DFT results

r2SCAN+D3(BJ) predicts that 1T-TiS2 ([11-20] axis strained uniaxially by -2%) has a lowest q = 0 optical phonon frequency ν_opt (minus sign if imaginary) of 145.3 cm-1. PBEsol gives Y6N3S2O (space group #12) (in the Sc6N3S2O lattice) a DOS within ~0.4 eV of E_F of 0.218 states/eV per atom. LC-ωPBE predicts that In4AlSb5 (space group #119) has a calculated bandgap energy of 4.71 eV. r2SCAN+rVV10 gives LiAgHgSiSe3Te (space group P1) (remark: doubtful: it includes the strain energy of another functional's geometry) a mixing enthalpy with respect to Cm Ag2HgSiSe3Te and Cm Li2HgSiSe3Te of -1.517 meV atom⁻¹. HISS predicts that W3Mo3SnGe (space group #146) has a DOS within ~0.2 eV of E_F of 0.406 states/eV per atom. PBEsol gives Hg4S3Se (space group I4/mmm) a formation enthalpy of -0.09 eV atom⁻¹. SevenNet-l3i5 (machine-learned potential) predicts that Sc2Bi3Sb3S12 (space group R3) has a bulk modulus B of 33 GPa. LDA gives Ba2H3Br (space group #164) (in the Ba2H3I lattice) a low-frequency dielectric constant of 12.3. r2SCAN gives SiSn (space group Pnnm) an aggregate shear-wave velocity V_S of 3.057 km/s and a θ_D from elastic constants of 336.0 K. HSE12s predicts that Cu2NiSn (space group #123) has a DOS within ~0.2 eV of E_F of 0.280 states/eV per atom and an avg. Fermi velocity v_F of 10.71 10⁵ m/s. MS1 predicts that GeSi2 (space group P3m1) (+2.4% uniaxial strain along [0001]) has a volume per atom of 21.3 Å3/atom. r2SCAN predicts that Cu2HgPbS4 (space group #121) has a calculated density of 6.200 g/cm3, a nearest-neighbor distance averaged over all atoms of 2.371 angstrom, a unit cell dimension a of 5.627 angstrom, a lattice constant c of 11.22 angstrom and an average nearest-neighbor distance at the 4-coordinate Pb site of 2.604 angstrom. HISS predicts that Sn3NbGa2N2 (space group #156) has a DOS within ~0.2 eV of E_F of 0.356 states/eV per atom. PBEsol predicts that ZnBi2SnO6 (space group #146) has a lowest q = 0 optical phonon frequency ν_opt (minus sign if imaginary) of 84.15 cm-1, an orientationally averaged electronic relative permittivity ε_r,∞ of 6.103, a directionally averaged long-wavelength refractive index of 2.470 and a birefringence n_∥ − n_⊥ relative to the optic axis of -0.095. PBEsol gives CaMnF6 (space group R-3m) a lowest q = 0 optical phonon frequency ν_opt (minus sign if imaginary) of -47.71 cm-1. PET-OMat-S (machine-learned potential) predicts that Pt4Al3Ga (space group Im-3m) (remark: doubtful: the cell and its end members may not have kept one structure) has a mixing enthalpy with respect to Pm-3m PtAl and Pm-3m PtGa of 8.248 meV atom⁻¹.